DFT results

Q: What does r2SCAN give for LiScS2 in R-3m?
A: The ion-clamped dielectric constant is 6.16, the frequency of the lowest-lying optical mode is 180 cm^-1, the maximum zone-center phonon frequency with LO-TO splitting is 404 cm^-1, the largest principal refractive index is 2.59 and the maximum principal value of the scandium Born effective charge tensor is 4.31 e.